Relaxed structures from a DFT study of an As vacancy near the interface of pseudomorphic In0.5Ga0.5P on GaAs(001)

They can include metastable forms and reference structures, such as a clean host or a free molecule. Learned potentials proposed many of the starting structures, and made any amorphous part.

A periodic cell (As95Ga152In40P96, net moment 1 μB), relaxed in HSE06:
383
Lattice="11.3359 11.3359 0 -11.3359 11.3359 0 0 0 33.8213" pbc="T T T"
Ga -2.831 2.846 0.621
Ga 2.833 2.845 0.62
Ga -8.505 8.518 0.624
Ga -2.835 8.511 0.619
Ga 2.835 8.51 0.62
Ga 8.506 8.517 0.625
Ga -2.838 14.182 0.623
Ga 2.839 14.182 0.625
Ga 0.002 0.016 0.653
Ga -5.668 5.679 0.652
Ga 0 5.679 0.651
Ga 5.668 5.678 0.652
Ga -5.673 11.349 0.654
Ga 0 11.346 0.651
Ga 5.674 11.349 0.657
Ga 0.001 17.029 0.662
As 1.404 1.455 2.06
As -1.405 4.243 2.057
As -4.264 7.118 2.056
As 1.406 7.115 2.056
As 7.077 7.118 2.055
As -7.084 9.918 2.062
As -1.408 9.909 2.054
As 4.265 9.907 2.054
As -4.272 12.79 2.06
As 1.409 12.782 2.054
As 7.081 12.789 2.063
As -7.077 15.579 2.056
As -1.404 15.579 2.054
As 4.266 15.58 2.062
As 1.399 18.478 2.074
As -1.403 21.255 2.063
Ga -2.839 11.349 3.445
Ga 2.828 17.022 3.448
Ga 0.007 2.859 3.503
Ga -2.834 5.681 3.454
Ga 2.831 5.676 3.458
Ga -5.675 8.516 3.489
Ga -0.001 8.513 3.492
Ga 5.673 8.514 3.494
Ga 2.837 11.343 3.452
Ga -8.508 11.359 3.467
Ga 8.514 11.358 3.467
Ga -5.678 14.187 3.504
Ga 0.002 14.18 3.488
Ga 5.679 14.187 3.504
Ga -2.829 17.02 3.451
Ga 0.006 19.892 3.529
As -1.412 1.442 4.912
As -4.234 4.276 4.91
As 1.423 4.277 4.909
As -1.424 7.092 4.891
As 4.252 7.086 4.89
As -4.256 9.945 4.886
As 1.429 9.927 4.892
As 7.096 9.942 4.892
As -7.111 12.774 4.912
As -1.419 12.751 4.883
As 4.251 12.755 4.889
As -4.241 15.609 4.89
As 1.424 15.604 4.886
As -1.415 18.434 4.892
As 4.23 18.437 4.887
As -9.93 10.009 4.954
Ga -2.811 2.856 6.343
Ga -0.004 5.694 6.324
Ga 5.677 5.687 6.315
Ga -8.512 8.533 6.308
Ga -2.846 8.516 6.298
Ga 2.84 8.495 6.318
Ga 8.519 8.531 6.308
Ga 0.001 11.337 6.301
Ga 5.673 11.348 6.312
Ga -5.679 11.355 6.305
Ga -2.828 14.178 6.298
Ga 2.833 14.174 6.304
Ga 0.005 17.016 6.305
Ga 5.648 17.019 6.3
Ga 0.015 0.132 6.423
Ga 2.818 2.855 6.36
As 4.253 4.279 7.74
As -4.295 7.121 7.706
As 1.439 7.064 7.748
As 7.104 7.104 7.722
As -1.414 9.916 7.716
As 4.259 9.921 7.724
As -7.112 9.961 7.733
As 9.931 9.953 7.739
As -4.243 12.757 7.719
As 1.418 12.751 7.72
As 7.086 12.77 7.732
As -1.407 15.59 7.719
As 4.247 15.591 7.723
As 1.416 18.436 7.724
As -1.4 4.291 7.771
As 1.351 1.642 7.922
Ga -2.876 5.708 9.108
Ga -5.699 8.527 9.139
Ga -0.002 8.484 9.122
Ga 5.681 8.509 9.138
Ga -2.825 11.334 9.134
Ga 2.829 11.326 9.142
Ga -8.561 11.386 9.126
Ga -5.638 14.208 9.113
Ga 0.005 14.169 9.136
Ga 5.663 14.179 9.149
Ga -2.817 17.015 9.133
Ga 2.829 17.009 9.137
Ga 0.001 19.851 9.143
Ga 2.759 5.568 9.249
Ga 8.519 11.373 9.152
Ga 0.028 3.254 9.54
As -1.394 7.034 10.527
As 4.257 7.075 10.536
As -4.225 9.89 10.549
As -7.034 12.732 10.517
As -1.406 1.473 10.574
As -4.246 4.248 10.558
As -7.089 7.088 10.559
As -9.918 9.927 10.563
As 1.42 9.89 10.55
As 7.096 9.933 10.559
As -1.405 12.745 10.554
As 4.245 12.749 10.556
As -4.223 15.586 10.556
As 1.418 15.584 10.557
As -1.409 18.43 10.561
Ga 0.033 5.259 11.558
Ga 11.307 11.334 11.949
Ga -5.638 17.027 11.936
Ga 2.813 8.433 11.97
Ga -2.802 8.451 11.969
Ga 8.504 8.509 11.976
Ga -5.626 11.301 11.983
Ga 0.011 11.313 11.96
Ga 5.638 11.308 11.972
Ga 8.461 14.128 12.013
Ga -2.813 14.163 11.974
Ga 2.83 14.161 11.977
Ga 0.004 17.003 11.971
Ga 5.665 16.99 11.964
Ga 2.83 19.835 11.976
Ga -8.254 13.952 12.188
As 1.356 6.866 13.186
As -1.415 4.235 13.34
As 1.391 1.395 13.404
As 4.292 4.293 13.409
As -4.244 7.059 13.384
As -7.081 9.916 13.391
As -1.405 9.891 13.375
As 4.215 9.886 13.381
As 9.913 9.929 13.4
As -4.219 12.728 13.392
As 1.421 12.728 13.389
As 7.043 12.712 13.409
As -1.412 15.589 13.395
As 4.24 15.588 13.393
As -4.238 18.413 13.395
As 1.422 18.411 13.396
Ga 0.018 8.372 14.675
Ga -0.032 2.851 14.793
Ga -2.819 5.644 14.802
Ga 2.779 5.67 14.793
Ga -5.658 8.484 14.788
Ga 5.655 8.491 14.784
Ga -8.485 11.315 14.844
Ga -2.811 11.301 14.828
Ga 2.824 11.304 14.825
Ga 8.484 11.325 14.835
Ga -5.634 14.142 14.803
Ga 0.006 14.155 14.787
Ga 5.646 14.154 14.798
Ga -2.826 16.999 14.828
Ga 2.833 16.995 14.832
Ga -0.002 19.832 14.789
As -1.412 1.424 16.224
As 1.404 4.215 16.223
As -7.07 7.094 16.226
As -1.399 7.077 16.202
As 4.24 7.081 16.199
As 1.39 9.819 16.162
As -4.255 9.882 16.223
As 7.064 9.88 16.229
As 4.245 12.75 16.227
As -7.068 12.766 16.23
As -1.398 12.753 16.221
As 7.079 15.548 16.211
As -4.25 15.56 16.23
As 1.406 15.554 16.228
As -1.404 18.436 16.23
As 1.405 21.225 16.23
Ga -0.003 5.652 17.627
Ga 5.653 5.655 17.618
Ga -2.822 8.479 17.648
Ga 2.825 8.482 17.644
Ga -5.659 11.319 17.631
Ga 0.004 11.282 17.593
Ga 5.66 11.322 17.63
Ga 0.002 16.993 17.629
Ga 5.676 16.986 17.622
Ga -0.003 22.665 17.632
Ga -2.825 14.15 17.661
Ga 2.828 14.15 17.662
Ga -8.505 14.161 17.664
Ga 8.497 14.158 17.66
Ga -2.84 19.826 17.663
Ga 2.841 19.827 17.662
P -4.188 6.987 18.95
P -1.471 9.981 18.948
P 4.185 9.982 18.948
P 1.466 12.632 18.937
P -4.205 18.322 18.95
P -1.476 4.321 18.957
P 4.192 4.323 18.958
P 1.471 6.987 18.954
P -7.137 9.993 18.958
P 9.86 9.992 18.957
P -9.863 12.66 18.959
P -4.191 12.658 18.957
P 7.137 12.657 18.956
P -1.472 15.657 18.955
P 4.195 15.656 18.951
P 1.475 18.329 18.956
In -0.001 2.825 20.367
Ga -2.833 5.657 20.397
Ga 2.831 5.659 20.397
In -5.661 8.488 20.36
In 0.001 8.487 20.364
In 5.662 8.49 20.36
Ga -8.5 11.327 20.398
Ga -2.829 11.32 20.392
Ga 2.83 11.319 20.39
Ga 8.499 11.327 20.396
In 0.002 14.144 20.351
In -5.667 14.159 20.364
In 5.666 14.159 20.364
Ga -2.839 16.991 20.391
Ga 2.838 16.992 20.391
In 0 19.829 20.363
P -4.128 4.223 21.795
P 1.541 4.224 21.798
P -1.543 7.094 21.797
P 4.123 7.095 21.797
P -9.794 9.892 21.795
P -4.124 9.89 21.793
P 1.54 9.889 21.796
P 7.205 9.89 21.792
P -7.21 12.764 21.797
P -1.542 12.76 21.793
P 4.121 12.759 21.79
P 9.791 12.763 21.796
P -4.127 15.559 21.795
P 1.54 15.552 21.783
P -1.546 18.43 21.79
P 4.127 18.431 21.791
In 0 5.662 23.198
Ga -2.833 8.495 23.231
Ga 2.833 8.495 23.232
In -5.665 11.328 23.194
In 0 11.328 23.196
In 5.665 11.329 23.193
Ga -8.501 14.164 23.232
Ga -2.833 14.162 23.228
Ga 2.833 14.161 23.225
Ga 8.501 14.164 23.231
In -5.669 16.997 23.196
In 0 16.992 23.186
In 5.668 16.997 23.195
Ga -2.836 19.831 23.227
Ga 2.835 19.83 23.227
In 0 22.666 23.195
P -1.532 4.252 24.632
P 4.138 4.253 24.633
P -4.14 7.075 24.631
P 1.528 7.076 24.634
P -7.198 9.919 24.629
P -1.53 9.92 24.633
P 4.136 9.921 24.632
P 9.804 9.919 24.628
P -9.808 12.743 24.631
P -4.139 12.743 24.631
P 1.528 12.744 24.63
P 7.194 12.743 24.63
P -1.53 15.587 24.628
P 4.136 15.586 24.628
P -4.14 18.411 24.63
P 1.527 18.408 24.624
In 5.668 8.5 26.05
Ga -8.501 11.333 26.049
Ga 8.501 11.333 26.048
In 0 14.168 26.05
In 5.666 14.168 26.049
Ga -2.833 17.001 26.048
Ga 2.833 17.001 26.047
In 0 19.833 26.046
In 0 2.832 26.05
Ga -2.835 5.666 26.051
Ga 2.834 5.667 26.052
In -5.668 8.5 26.05
In 0 8.501 26.053
Ga -2.833 11.334 26.052
Ga 2.833 11.335 26.051
In -5.666 14.168 26.05
P -4.142 4.257 27.468
P 1.528 4.257 27.468
P -1.531 7.08 27.469
P 4.138 7.081 27.469
P -9.808 9.923 27.465
P -4.14 9.925 27.468
P 1.528 9.927 27.471
P 7.196 9.925 27.467
P -7.198 12.747 27.467
P -1.53 12.749 27.47
P 4.136 12.749 27.47
P 9.804 12.747 27.466
P -4.138 15.593 27.468
P 1.528 15.593 27.468
P -1.53 18.415 27.466
P 4.136 18.415 27.466
In 0 0.002 28.902
Ga -2.834 2.836 28.869
Ga 2.834 2.836 28.869
In -5.669 5.671 28.905
In 0 5.671 28.905
In 5.669 5.671 28.905
Ga -8.502 8.504 28.869
Ga -2.835 8.505 28.872
Ga 2.835 8.506 28.872
Ga 8.502 8.505 28.869
In -5.668 11.339 28.906
In 0.001 11.342 28.91
In 5.668 11.339 28.905
Ga -2.833 14.174 28.872
Ga 2.833 14.174 28.873
In 0 17.007 28.905
P -1.544 4.237 30.303
P 4.125 4.237 30.303
P -4.129 7.109 30.305
P 1.541 7.109 30.304
P -7.212 9.904 30.303
P -1.544 9.906 30.306
P 4.126 9.906 30.306
P 9.793 9.905 30.303
P -9.795 12.776 30.301
P -4.127 12.777 30.305
P 1.541 12.781 30.311
P 7.209 12.777 30.304
P -1.542 15.574 30.307
P 4.124 15.574 30.307
P -4.126 18.446 30.305
P 1.541 18.445 30.305
In 0.001 2.841 31.735
Ga -2.834 5.675 31.704
Ga 2.835 5.675 31.704
In -5.669 8.51 31.738
In 0.001 8.509 31.737
In 5.671 8.511 31.739
Ga -8.503 11.343 31.703
Ga -2.836 11.344 31.707
Ga 2.836 11.344 31.708
Ga 8.504 11.344 31.704
In -5.668 14.178 31.737
In 0.002 14.183 31.746
In 5.67 14.178 31.737
Ga -2.833 17.013 31.707
Ga 2.834 17.014 31.708
In 0.001 19.848 31.736
P -4.195 4.344 33.144
P 1.473 4.343 33.142
P -1.475 7.01 33.143
P 4.195 7.01 33.143
P -9.864 10.015 33.144
P -4.199 10.013 33.147
P 1.474 10.011 33.144
P 7.145 10.014 33.146
P -7.144 12.679 33.142
P -1.476 12.68 33.147
P 4.198 12.679 33.147
P 9.862 12.68 33.143
P -4.196 15.681 33.143
P 4.191 18.349 33.148
P -1.473 18.351 33.146
P 1.475 15.688 33.155

A periodic cell (As95Ga152In40P96, charge -1), relaxed in HSE06:
383
Lattice="11.3359 11.3359 0 -11.3359 11.3359 0 0 0 33.8213" pbc="T T T"
Ga -2.833 2.836 0.631
Ga 2.832 2.835 0.63
Ga -8.504 8.51 0.633
Ga -2.831 8.499 0.632
Ga 2.833 8.494 0.632
Ga 8.5 8.505 0.637
Ga -2.838 14.171 0.632
Ga 2.836 14.157 0.64
Ga 0.001 0.009 0.664
Ga -5.665 5.668 0.664
Ga 0.001 5.668 0.662
Ga 5.666 5.667 0.663
Ga -5.672 11.34 0.663
Ga 0.002 11.329 0.664
Ga 5.669 11.334 0.669
Ga -0.002 17.018 0.672
As 1.403 1.446 2.071
As -1.404 4.231 2.067
As -4.255 7.102 2.07
As 1.408 7.098 2.07
As 7.072 7.104 2.069
As -7.083 9.909 2.07
As -1.398 9.888 2.07
As 4.264 9.886 2.068
As 1.418 12.745 2.079
As -4.269 12.779 2.07
As 7.076 12.777 2.069
As -7.076 15.565 2.067
As -1.402 15.564 2.064
As 4.258 15.569 2.065
As 1.394 18.472 2.079
As -1.408 21.247 2.069
Ga 0.004 2.849 3.52
Ga -2.824 5.666 3.479
Ga 2.829 5.654 3.479
Ga -5.67 8.505 3.495
Ga 0.003 8.488 3.521
Ga 5.662 8.493 3.519
Ga -2.832 11.334 3.454
Ga 2.83 11.286 3.499
Ga 8.507 11.346 3.478
Ga -8.506 11.352 3.482
Ga -5.678 14.173 3.52
Ga 0.011 14.161 3.495
Ga 5.663 14.169 3.506
Ga -2.828 17.006 3.464
Ga 2.823 17.014 3.453
Ga 0.004 19.889 3.539
As -1.424 1.433 4.92
As -4.259 4.265 4.905
As 1.422 4.259 4.931
As -1.402 7.06 4.928
As 4.249 7.054 4.919
As -4.246 9.927 4.889
As 7.089 9.927 4.902
As -1.396 12.724 4.886
As 4.24 12.734 4.899
As -7.11 12.764 4.929
As -4.232 15.589 4.903
As 1.422 15.595 4.892
As -1.416 18.426 4.898
As 4.22 18.435 4.886
As 1.448 9.842 4.963
As -9.94 10.012 4.963
Ga -8.513 8.54 6.314
Ga -2.836 8.498 6.308
Ga 8.521 8.523 6.32
Ga -5.665 11.341 6.311
Ga 0.011 11.299 6.317
Ga 5.649 11.316 6.324
Ga -2.798 14.159 6.296
Ga 2.826 14.161 6.312
Ga 8.484 14.174 6.336
Ga -5.648 17.001 6.338
Ga 0.008 17.014 6.316
Ga 5.632 17.015 6.301
Ga 0.014 0.145 6.447
Ga 2.814 2.84 6.392
Ga 0.02 5.664 6.395
Ga 2.82 8.359 6.442
As -4.322 7.127 7.702
As -1.378 9.861 7.734
As 4.246 9.882 7.745
As -7.123 9.975 7.734
As 9.925 9.954 7.745
As -4.181 12.714 7.702
As 1.419 12.732 7.728
As 7.054 12.751 7.732
As -1.399 15.585 7.725
As 4.234 15.587 7.725
As -4.222 18.428 7.732
As 1.414 18.446 7.728
As -1.467 4.276 7.758
As -7.032 15.56 7.755
As 1.322 1.664 7.955
As 1.511 6.844 7.953
Ga -2.915 5.713 9.103
Ga 0.03 8.402 9.142
Ga -5.711 8.544 9.14
Ga -2.791 11.295 9.14
Ga -8.532 11.437 9.142
Ga -5.587 14.126 9.103
Ga 0.01 14.159 9.141
Ga 2.824 17.015 9.141
Ga 5.68 8.48 9.153
Ga 2.822 11.302 9.156
Ga 8.49 11.36 9.153
Ga 5.645 14.171 9.153
Ga -2.811 17.004 9.153
Ga 0.011 19.873 9.156
Ga -0.104 3.274 9.577
Ga 2.94 5.232 9.572
As -1.46 7.052 10.537
As -7.04 12.79 10.536
As -7.103 7.104 10.558
As 4.296 7.052 10.583
As -4.251 9.918 10.552
As 1.416 9.864 10.56
As 7.084 9.918 10.567
As -9.92 9.972 10.56
As -1.398 12.738 10.558
As 4.233 12.738 10.561
As 9.876 12.791 10.582
As -4.227 15.586 10.559
As 1.416 15.586 10.559
As 7.06 15.586 10.56
As -1.398 18.44 10.561
Ga 2.939 3.273 11.545
Ga -0.106 5.233 11.547
Ga 0.029 0.101 11.976
Ga 2.804 8.402 11.979
Ga -8.514 8.537 11.964
Ga -2.846 8.48 11.968
Ga 8.545 8.544 11.981
Ga 0.011 11.302 11.962
Ga 5.625 11.295 11.978
Ga -5.656 11.359 11.964
Ga 8.422 14.126 12.018
Ga -2.811 14.171 11.968
Ga 2.824 14.16 11.98
Ga -5.587 17.049 12.014
Ga 0.01 17.015 11.976
Ga 5.645 17.004 11.964
As 1.516 1.654 13.165
As 1.327 6.836 13.168
As -1.473 4.234 13.364
As -4.276 7.082 13.387
As -1.416 9.891 13.375
As 4.207 9.871 13.385
As -7.095 9.962 13.373
As 9.953 9.984 13.386
As -4.217 12.741 13.386
As 1.419 12.723 13.391
As 7.02 12.705 13.417
As -7.039 15.622 13.363
As -1.405 15.597 13.394
As 4.228 15.594 13.393
As 1.424 18.436 13.391
As -4.176 18.454 13.417
Ga 0.018 2.839 14.707
Ga 2.813 5.663 14.746
Ga 0.014 8.361 14.657
Ga -8.516 11.479 14.695
Ga -2.853 5.666 14.804
Ga -5.687 8.522 14.776
Ga 5.67 8.498 14.788
Ga -2.816 11.316 14.818
Ga 2.822 11.299 14.824
Ga 8.5 11.34 14.83
Ga -5.65 14.173 14.761
Ga 0.008 14.161 14.784
Ga 5.633 14.16 14.799
Ga -2.799 17.015 14.841
Ga 2.825 17.014 14.826
Ga 0.011 19.875 14.783
As -1.386 1.455 16.189
As 1.405 4.23 16.187
As -7.079 7.117 16.218
As -1.409 7.085 16.197
As 4.241 7.088 16.188
As 1.38 9.816 16.156
As -4.263 9.898 16.215
As 7.073 9.898 16.227
As -9.903 9.981 16.154
As -7.072 12.797 16.197
As -1.401 12.763 16.218
As 4.237 12.753 16.229
As -4.25 15.572 16.212
As 1.405 15.566 16.225
As 7.061 15.56 16.213
As -1.381 18.464 16.23
Ga 0.003 0.015 17.6
Ga -2.824 2.837 17.634
Ga 2.829 2.849 17.633
Ga 0.003 5.654 17.602
Ga 5.657 5.666 17.602
Ga -2.83 8.493 17.635
Ga 2.83 8.488 17.631
Ga -8.504 8.55 17.615
Ga -5.674 11.347 17.603
Ga 0.001 11.288 17.584
Ga 5.666 11.333 17.625
Ga -2.83 14.17 17.648
Ga 0.01 17.015 17.626
Ga 5.663 17.004 17.616
Ga 8.503 8.505 17.657
Ga 2.823 14.159 17.657
P -1.472 4.334 18.946
P 4.192 4.336 18.946
P -4.193 6.999 18.944
P 1.47 6.994 18.942
P -7.139 10.016 18.945
P -1.477 9.99 18.943
P 4.186 9.992 18.942
P 9.87 10.013 18.943
P 1.462 12.639 18.933
P -9.86 12.678 18.942
P -4.197 12.672 18.943
P 7.148 12.673 18.942
P -1.47 15.673 18.948
P 4.189 15.669 18.948
P -4.201 18.334 18.943
P 1.484 18.367 18.934
In -5.668 8.505 20.344
In -0.001 14.156 20.341
In 5.671 14.171 20.35
In 0.001 2.835 20.352
Ga -2.833 5.666 20.384
Ga 2.832 5.668 20.385
In 0.001 8.494 20.35
In 5.664 8.499 20.351
Ga -8.504 11.346 20.383
Ga -2.836 11.333 20.378
Ga 2.831 11.327 20.381
Ga 8.505 11.34 20.383
In -5.67 14.172 20.351
Ga -2.838 17.003 20.383
Ga 2.835 17.018 20.375
In 0.001 19.846 20.351
P -4.126 4.232 21.789
P 1.542 4.232 21.792
P -1.544 7.102 21.79
P 4.124 7.103 21.791
P -9.792 9.905 21.789
P -4.127 9.899 21.786
P 1.539 9.895 21.789
P 7.21 9.901 21.783
P -7.21 12.775 21.791
P -1.545 12.769 21.785
P 4.124 12.77 21.781
P 9.795 12.774 21.791
P -4.127 15.568 21.789
P 1.541 15.568 21.772
P -1.543 18.442 21.783
P 4.128 18.444 21.786
In 0 0.002 23.189
Ga -2.835 2.835 23.224
Ga 2.834 2.835 23.226
In -5.668 5.67 23.186
In -0.001 5.668 23.19
In 5.667 5.668 23.189
Ga -8.502 8.504 23.221
Ga -2.835 8.502 23.222
Ga 2.832 8.501 23.224
Ga 8.501 8.503 23.219
In -5.668 11.336 23.187
In -0.002 11.335 23.186
In 5.667 11.336 23.184
Ga -2.835 14.169 23.221
Ga 2.833 14.173 23.213
In -0.001 17.001 23.179
P -1.531 4.257 24.63
P 4.139 4.257 24.631
P -4.14 7.08 24.628
P 1.528 7.08 24.631
P -7.197 9.925 24.628
P -1.531 9.925 24.628
P 4.138 9.926 24.627
P 9.806 9.924 24.627
P -9.806 12.748 24.63
P -4.139 12.747 24.628
P 7.195 12.747 24.626
P 1.529 12.75 24.622
P -1.529 15.593 24.624
P 4.136 15.593 24.623
P -4.138 18.416 24.626
P 1.528 18.413 24.622
In -0.001 2.834 26.048
Ga -2.836 5.669 26.049
Ga 2.833 5.669 26.049
In -5.669 8.502 26.049
In -0.001 8.504 26.049
In 5.668 8.503 26.045
Ga -8.502 11.335 26.049
Ga -2.834 11.336 26.048
Ga 2.833 11.339 26.045
Ga 8.501 11.336 26.046
In -5.667 14.17 26.048
In 0 14.171 26.045
In 5.665 14.171 26.045
Ga -2.833 17.004 26.046
Ga 2.832 17.004 26.045
In 0 19.836 26.044
P -4.142 4.257 27.468
P 1.529 4.257 27.468
P -1.531 7.081 27.469
P 4.139 7.081 27.467
P -9.807 9.921 27.468
P -4.139 9.925 27.469
P 1.529 9.928 27.468
P 7.197 9.925 27.467
P -7.197 12.747 27.469
P -1.529 12.749 27.468
P 4.136 12.749 27.468
P 9.805 12.747 27.467
P -4.137 15.593 27.468
P 1.528 15.593 27.468
P -1.529 18.415 27.468
P 4.136 18.414 27.468
In -0.001 -0.001 28.905
Ga -2.836 2.834 28.871
Ga 2.834 2.834 28.871
In -0.001 5.669 28.906
In 5.668 5.669 28.905
Ga -2.835 8.503 28.874
Ga 2.834 8.504 28.871
Ga 8.502 8.502 28.871
In -5.668 11.336 28.909
In 0 11.339 28.91
In 5.667 11.337 28.905
Ga -2.833 14.171 28.874
Ga 2.832 14.171 28.875
In 0 17.004 28.909
In 5.666 17.004 28.909
Ga 2.833 19.836 28.875
P -1.544 4.232 30.305
P 4.126 4.232 30.305
P -4.128 7.105 30.309
P 1.542 7.105 30.305
P -7.211 9.899 30.309
P -1.543 9.901 30.309
P 4.126 9.901 30.307
P 9.793 9.9 30.307
P -9.795 12.772 30.305
P -4.125 12.772 30.309
P 1.541 12.775 30.314
P 7.209 12.772 30.307
P -1.541 15.569 30.311
P 4.124 15.568 30.312
P -4.126 18.441 30.307
P 1.542 18.438 30.313
In -0.001 2.835 31.74
Ga -2.834 5.668 31.71
Ga 2.834 5.668 31.708
In -5.668 8.503 31.747
In 0 8.501 31.742
In 5.668 8.503 31.744
Ga -8.503 11.338 31.709
Ga -2.834 11.336 31.715
Ga 2.834 11.335 31.713
Ga 8.501 11.337 31.711
In -5.669 14.171 31.742
In 5.668 14.169 31.744
Ga -2.835 17.006 31.712
Ga 2.834 17.002 31.72
In -0.001 19.84 31.745
In -0.001 14.174 31.753
P -4.194 4.335 33.15
P 1.473 4.335 33.147
P -1.472 7 33.148
P 4.195 6.999 33.148
P -7.144 12.671 33.148
P 9.861 12.672 33.149
P -4.196 15.671 33.15
P -9.865 10.008 33.15
P -4.195 10.003 33.156
P 1.475 9.998 33.15
P 7.141 10.003 33.153
P -1.474 12.668 33.157
P 4.197 12.666 33.153
P 1.473 15.671 33.167
P -1.477 18.342 33.153
P 4.194 18.34 33.157
